DFT results

HSE06 predicts that Ag substituting for Zn in BaZn2B2O6 (P-1) (1-in-6 replacement) has a computed maximum gap around the Fermi energy of 3.015 eV, a computed HOMO-LUMO energy gap ΔE_HL of 1.632 eV, a net spin magnetic moment per cell of 1 μ_B and a largest on-site spin moment of 0.441 μ_B.

PBEsol gives LiSr4Bi3O12 (Im-3m) (remark: doubtful) a reciprocal of the direction-averaged inverse hole effective mass of 1.134 m₀.

LDA gives a neutral Rh-on-P antisite defect in BaRh2P2 (I4/mmm) (25-atom supercell) a density of states within about 0.4 eV of the Fermi energy of 0.430 states/eV per atom.

HSE06 predicts that a (100)-oriented surface of ordered Cd0.6Hg0.4S0.8Te0.2 (Imm2) (film 8.5 angstroms in thickness) has a computed lowest direct band-gap energy E_dir of 1.556 eV.

PBEsol predicts that CoPt5 (Cmmm) has an isotropic aggregate V_P of 4.539 km/s, an isotropic aggregate V_S of 2.260 km/s and a Debye temperature (elastic) of 310.3 K.

r2SCAN+SOC gives an isolated sheet of ordered BiSbSe0.5S0.5Te2 (remark: doubtful: it includes the strain energy of another functional's geometry) a ΔH_f of -0.19 eV/atom.

LDA predicts that P substituting for Te in MgTe (F-43m) (1 in 16) (remark: doubtful: it includes the strain energy of another functional's geometry) has a substitution energy of 2.15 eV.

r2SCAN+D3(BJ)-ATM predicts that O substituting for Cl in Fr2AgInCl6 (Fm-3m) (1-in-24 replacement) has a substitution energy of 2.56 eV.

SevenNet-0 (machine-learned potential) gives ordered Mg1.5Zn1.5PdAu2 (Imm2) (remark: doubtful: it relaxed to a cell whose proportions differ from the given one's by over 8%) a Debye temperature (elastic) of 132.4 K.

HISS gives a neutral Cd-on-Zn antisite defect (site 1 of 3) in ordered Cd0.625Zn0.375Se (Cm) (32-atom supercell) a computed maximum gap around the Fermi energy of 2.095 eV and a computed HOMO-LUMO energy gap ΔE_HL of 2.095 eV.

LDA gives Zr substituting for W in 2H-WS2 (P63/mmc) (1 in 8) (remark: doubtful: it includes the strain energy of another functional's geometry) a substitution energy of -0.32 eV.

PBEsol+DMFT gives Ta substituting for Ir in Cu3Au-type NbIr3 (1-in-24 replacement) a maximum dynamically screened moment of a d shell in the paramagnetic state of 0.059 μ_B and an instantaneous d-shell moment (maximum over sites) of 1.694 μ_B.

HSE06 gives Ba6Ni5O15 (R32) a computed maximum gap around the Fermi energy of 2.422 eV, a computed HOMO-LUMO energy gap ΔE_HL of 2.422 eV and a largest on-site spin moment of 1.700 μ_B.

vdW-DF3-opt2 gives Al3B3N3SbP2 (P31m) a conduction-band effective mass of 0.28 m₀.

HSE06 gives CoNiCu2 (R3m) a computed energy gap of 0.00 eV.

SevenNet-0 (machine-learned potential) predicts that Pt2FeNi2Si2 (C2/m) has a cell volume per atom of 12.8 Å³/atom.

r²SCAN predicts that a neutral Cu-on-Sn antisite (site 2 of 2) in Pd12CuSn3 (P4/mmm) (32-atom cell) has a mean radial displacement of the defect's first coordination shell (positive outward) of -0.031 angstrom and a greatest distance moved by any host atom of 0.063 angstrom.

LDA gives the (101) surface of AuCu (I41/amd) (10.3 Å film) a WF of 5.09 eV.

HSE06 predicts that Re substituting for Ga (6-fold site) in Ga2GeO5 (Pnnm) (1 in 8) has a computed maximum gap around the Fermi energy of 2.566 eV, a computed HOMO-LUMO energy gap ΔE_HL of 0.148 eV, a net spin magnetic moment per cell of 2 μ_B and a largest on-site spin moment of 1.802 μ_B.

HSEsol gives a (100)-oriented surface of Ag5F4Br (I4/m) (film 11.7 angstroms in thickness) a conduction band minimum below the vacuum level of 4.57 eV.

BLYP predicts that a (110)-oriented surface of CdSn3Se4 (P4/mmm) (film 14.7 angstroms in thickness) has a density of states within about 0.2 eV of the Fermi energy of 0.052 states/eV per atom.

AM05 predicts that Mn3VCr3Ru (Pmmm) (remark: doubtful) has a density of states within about 0.4 eV of the Fermi energy of 1.067 states/eV per atom, a spin polarisation in the vicinity of the Fermi level of 37.71 % and a largest on-site spin moment of 2.316 μ_B.

BLYP gives Mn substituting for Al (site 1 of 2) in D022 vanadium trialuminide (I4/mmm) (3.7% Mn substitution) a density of states within about 0.4 eV of the Fermi energy of 0.392 states/eV per atom, a spin polarisation in the vicinity of the Fermi level of 5.06 %, a net spin magnetic moment per cell of 4.103 μ_B and a largest on-site spin moment of 3.196 μ_B.

r²SCAN predicts that a (0001)-oriented surface of TiCo3 (R-3m) (film 12.3 angstroms in thickness) (remark: doubtful) has a ⟨d_NN⟩ of 2.469 angstrom, a vertical distance between the film's topmost and bottommost nuclei of 10.60 angstrom and a shortest interatomic distance d_min of 2.415 angstrom.